PbAt2 in P63mc by mTASK → CBM effective mass 0.30 m₀
K2HgTe2 in I4/mmm by DFT-LDA → CBM effective mass 0.29 m₀
Ca2SrI6 in P-62m by vdW-DF2 → CBM effective mass 0.34 m₀
LiYPtSn in F-43m by MS2 (remark: doubtful) → CBM effective mass 1.07 m₀
Na2ZnSiS4 in I-4 by r2SCAN meta-GGA → CBM effective mass 0.31 m₀
CuZn2AlSe4 in I-42m by GGA-PBEsol → CBM effective mass 0.10 m₀
LiCuGa2Se4 in I-42m by WC → CBM effective mass 0.10 m₀
AlNbO4 in F-43m by mBEEF (remark: doubtful) → CBM effective mass 0.70 m₀
MgZnGeO4 in Imma by r2SCAN meta-GGA → CBM effective mass 0.30 m₀
ordered Mg0.2Zn0.8Se0.8Te0.2 in Imm2 by WC → CBM effective mass 0.10 m₀
ZnTiTeO6 in P312 by r2SCAN meta-GGA → CBM effective mass 0.53 m₀
AlPS4 in I-4 by r2SCAN+rVV10 → CBM effective mass 0.77 m₀